First-principles data

r2SCAN+rVV10 run on H-saturated Ge(100)-2×1 (two H per dimer, one on each Ge), band of the antisymmetric deformation of CH3 bonded to N (mixed with the antisymmetric deformation of CH3 bonded to C; 2 modes per cell) at the reacting site after the step Ge-H* + Hf(NEtMe)4 → Ge-NEtMe* + HfH(NEtMe)3, 1.3 nm² cell (remark: not checked against measurements; the product may have lower forms) finished: infrared intensity I_⊥ (per cell, field perpendicular to the surface plane) = 2.5 km/mol
rev-vdW-DF2 run on β-Si3N4(0001) with 6.0 NH2 and 6.0 NH per nm², band of the scissor of NH2 bonded to Hf and Si (mixed with the scissor of NH2 bonded to Hf; 4 modes per cell) at the reacting site before the step N-HfCl2(NH2)* + NH3 → N-HfCl(NH2)2* + HCl (earlier: HfCl4 binds at N-H and loses Cl as HCl, then NH3 replaces the grafted group's Cl with NH2, releasing HCl), 1.5 nm² cell (remark: not checked against measurements) finished: infrared intensity I_⊥ (per cell, field perpendicular to the surface plane) = 30 km/mol
GGA-PBEsol run on amorphous InGaZnO4 with a surface OH density of 6.9 nm⁻², band of the umbrella of CH3 bonded to Sn (2 modes per cell) at the reacting site after the step O-SnMe3* + H2O → O-SnMe2(OH)* + CH4 (earlier: SnMe4 binds at O-H and loses Me as CH4), 1.2 nm² cell (remark: not checked against measurements; one small patch, and a learned potential made the glass; another conformer than in r2SCAN+rVV10; the product may have lower forms; rough, from few k-points) finished: per-cell infrared absorption intensity summed over x and y in the surface plane = 8.2 km/mol
rev-vdW-DF2 run on H-saturated Si(100)-2×1 (two H per dimer, one on each Si), band of the symmetric C-H stretch of CH3 bonded to C (6 modes per cell) at the reacting site after the step Si-H* + Mo(NtBu)2(NMe2)2 → Si-Mo(NtBu)2(NMe2)* + HNMe2, 1.2 nm² cell (remark: not checked against measurements; the product may have lower forms) finished: infrared intensity I_⊥ (per cell, field perpendicular to the surface plane) = 37 km/mol
rev-vdW-DF2 run on amorphous HfO2 with a surface OH density of 6.7 nm⁻², band of the O-H stretch of OH bonded to two Hf (2 modes per cell) at the reacting site after the step O-H* + O-HfCl3* → (O)2HfCl2* + HCl (earlier: HfCl4 binds at O-H and loses Cl as HCl), 1.2 nm² cell (remark: not checked against measurements; one small patch, and a learned potential made the glass; the product may have lower forms) finished: infrared intensity I_⊥ (per cell, field perpendicular to the surface plane) = 32 km/mol
GGA-PBEsol run on α-cristobalite SiO2(101) with 4.9 single silanols per nm², band of the O-H stretch of weakly hydrogen-bonded OH bonded to Si (the higher in wavenumber of 2 such; one mode per cell) at the reacting site after the step Hf-O-H* + AlMe3 → Hf-O-AlMe2* + CH4 (earlier: HfCl4 binds at O-H and loses Cl as HCl, then H2O replaces the grafted group's Cl with OH, releasing HCl (three times)), 1.6 nm² cell (remark: not checked against measurements; the product may have lower forms; rough, from few k-points) finished: per-cell infrared absorption intensity summed over x and y in the surface plane = 210 km/mol
rev-vdW-DF2 run on adsorbate-free Si0.5Ge0.5(001)-2×1, band of the bend of SiH bonded to two Ge and Si (the higher in wavenumber of 2 such; one mode per cell) at the reacting site after the step BH3(g) → BH2* + H* (at the two atoms of one dimer (bare Si and bare Si)), 2.5 nm² cell (remark: not checked against measurements; the product may have lower forms) finished: infrared intensity I_⊥ (per cell, field perpendicular to the surface plane) = 0.0 km/mol
r2SCAN+rVV10 run on clean Ru(0001) surface, band of the rock of CH3 bonded to N (mixed with the antisymmetric N-C stretch of CH3 bonded to N; the 3rd highest in wavenumber of 3 such; 2 modes per cell) at the reacting site before the step NMe2* + H* → HNMe2 (earlier: HNMe2 dissociates at a bond to H), 1.0 nm² cell (remark: not checked against measurements) finished: infrared intensity I_⊥ (per cell, field perpendicular to the surface plane) = 0.0 km/mol